First-principles data

compound	system	method	remark	result
Si-substituted GaAlAs$_2$ (P-4m2, 3.12% of As atoms replaced, dopant density 6.8×10²⁰ cm⁻³)	ordered alloy, neutral dopants in a periodic supercell, undoped r2SCAN lattice parameters	DFT-r2SCAN	not checked against measurements	average linear lattice strain if the cell were allowed to relax 0.010 %; Δc/c upon cell relaxation 0.060 %; in-plane lattice strain (⊥ c) on relaxing the cell -0.015 %; fractional lattice constant change divided by dopant number density 0.15 Å³; calculated bandgap shift caused solely by the dopants' lattice strain -0.002 eV
C-doped AlP (F-43m, 6.25% of Al sites substituted, 1.5×10²¹ cm⁻³)	periodic dopants in charge state q = 0, undoped lattice parameters from r2SCAN	DFT-r2SCAN	not checked against measurements	average linear lattice strain if the cell were allowed to relax -1.163 %; fractional lattice constant change divided by dopant number density -7.65 Å³; calculated bandgap shift caused solely by the dopants' lattice strain -0.062 eV